Simulation summary

We ran r²SCAN+rVV10 on gahnite (zinc aluminate) and found that its density is 4.65 g/cm³, its energy above competing phases is -65 meV/atom and its cohesive energy is 5.89 eV/atom. When it is measured, the density is 4.58 g/cm³ (spinel).
When the (510) surface of Hf5O2 in C2/c is calculated with r²SCAN+rVV10, the work function is 3.94 eV.